Crystal  Symmetry  System  Method  Remark  Result
germanium vacancy close to the interface between SiO2 and Si0.5Ge0.5(001) strained to the Si lattice constant  -  6.2 Å into the Si0.5Ge0.5 from interface 2, at a site bonded to 2 Ge + 2 Si  TASK  one site in one model; not converged with the cell's size; the same calculation in HSE06 missed its lab check  effective correlation energy U (negative for negative-U behavior), charge state 0 0.55 eV; effective correlation energy U (negative for negative-U behavior), charge state -1 0.25 eV
ordered Hf0.5Zr0.5O2  Pc  nearest-neighbor Ti_Hf–N_O pair, polar orthorhombic phase, Hf and Zr in alternate (001) planes, charge +1, on the O site with 2 Hf at 2.04 to 2.14 Å and 1 Zr at 2.17 Å, atom: Ti with 6 O at 1.92 to 2.18 Å and 1 N at 2.09 Å, part of the defect  DFT-r2SCAN  -  ground-state q_Bader(Ti) 2.25 e
product complex of the gas-phase protolysis Rh(hfac)(CO)2 + HCl → RhCl(CO)2 + Hhfac  -  singlet; Hhfac: hexafluoroacetylacetone (enol), hfac: hexafluoroacetylacetonate  r2SCAN-D4//ωB97X-D3(BJ)  not checked against measurements  enthalpy at 298 K with respect to the infinitely separated reactants -11.1 kJ mol⁻¹
FSG (SiOF) with 7 at.% F (modeled as Si36F8O68)  -  reaction Si-O + HBr → Si-Br + H-O of one molecule with one Si-O bond, at one 1.63 Å bond picked for a low product, with the attacked Si bonded to 4 O, and the leaving O to 2 Si at an angle of 128° to the bond, with the molecule beside it, before it reacts  r2SCAN+rVV10  the glass is a bond-switching model  net atomic charge on the attacked Si (Bader) 3.27 e; atoms-in-molecules (AIM) net charge of the leaving oxygen -1.62 e; Bader charge on the Br atom of the molecule -0.13 e; partial charge (Bader) on the transferred H 0.16 e
Be-doped orthorhombic Pbcn HfO2 with 3.12% of cation sites doped and charge-compensating O vacancies on 1.56% of O sites  -  clamped to the polar phase's (001) plane at -2% biaxial strain, in its own lowest orientation, one quasi-random Hf31BeO63 cell  HSE06 on r2SCAN+rVV10 geometries  not checked against measurements  energy above the polar Pca2_1 film -41.4 meV per formula unit
indium gallium oxide (amorphous, 2 In per 1 Ga)  -  O atom (neighbours In at 2.03 Å (which has 5 O), Ga at 2.08 Å (5 O), In at 2.26 Å (6 O), In at 2.33 Å (6 O); 2.65 Å from the defect) at an O vacancy holding one H (charge -1; as H on metal; the missing O was bonded to 2 In and 1 Ga; nearest metals Ga at 1.8 Å, In at 2.0 Å, In at 2.4 Å, In at 3.4 Å and In at 3.5 Å)  DFT-r2SCAN  such values missed their lab check; a learned potential made the glass; it may ionize in a larger cell; metals trap two of the electrons, and in HSE06 such forms are almost never as stable as charge +1; includes a lasting rearrangement of the glass  ¹⁷O quadrupole coupling constant (C_Q) 4.19 MHz; asymmetry ηQ of the quadrupole coupling tensor 0.04
gas-phase dissociative electron attachment e⁻ + Hf(SiH3)(NMe2)3 → Hf(SiH3)(NMe2)2⁻ + NMe2  -  -  r2SCAN-D4//ωB97X-D3(BJ)  not checked against measurements; a ground state's spin is unsure  minimum energy thermochemically required for the reaction at 0 K 3.72 eV
m-zirconium(IV) oxide  -  Pt_Zr defect, charge +1, spin 1/2, about C1 symmetry, nucleus: O with 1 Pt at 1.93 Å and 2 Zr at 2.34 to 2.38 Å, with the most spin  PBEsol on HSE06 geometries  -  ¹⁷O isotropic hyperfine coupling constant -17.6 MHz; anisotropic ¹⁷O hyperfine coupling constant b (A∥ = a + 2b) -62.2 MHz; oxygen-17 quadrupole coupling constant (QCC) 7.54 MHz; Voronoi spin population of the atom 0.415 electrons
bulk crystalline Y2O3  Ia-3  etch reaction 1/2 Y2O3(s) + 3 CH3SH(g) → Y(SCH3)3(g) + 1.5 H2O(g)  ωB97M-V//r2SCAN+rVV10  only r2SCAN+rVV10 has a lab check's verdict  overall ΔE per removed atom 4.05 eV
m-hafnium(IV) oxide  -  Pd_Hf defect, charge -1, spin 1/2, about C1 symmetry, nucleus: O with 3 Hf at 2.14 to 2.25 Å and 1 Pd at 2.16 Å, 2.16 Å from the atom with the most spin  r2SCAN on HSE06 geometries  in a test radical the isotropic part was over 25% off the all-electron value  ¹⁷O isotropic hyperfine coupling constant -11.5 MHz; anisotropic ¹⁷O hyperfine coupling constant b (A∥ = a + 2b) -3.13 MHz
indium zinc oxide (amorphous, 5 In per 1 Zn)  -  In atom (bonded to 6 O; 2.88 Å from the defect) at an O vacancy (charge +2; the missing O was bonded to 4 In; nearest metals In at 2.0 Å, In at 2.5 Å, In at 2.9 Å, In at 3.0 Å and Zn at 3.2 Å)  DFT-r2SCAN  not checked against measurements; a learned potential made the glass; includes a lasting rearrangement of the glass; without the cell's charged background, about 0.2 eV higher per unit of positive charge; with the core hole its sign may differ  initial-state contribution to the In 1s binding energy shift from the average over In atoms in the defect-free film -0.27 eV; In 1s binding energy shift in the initial-state approximation, relative to the same atom without the defect -0.37 eV
interstitial-type H defect near the boundary of non-crystalline ZrO2 on non-crystalline Al2O3  -  4.7 Å into the amorphous Al2O3 from interface 2, bonded to 1 O at charge +1, bonded to 2 Al at charge -1, Fermi level at the VBM of amorphous ZrO2, against H2 molecules  HISS  one site in one model; not checked against measurements  defect formation energy in charge state 0 2.52 eV; defect formation energy in charge state -1 5.28 eV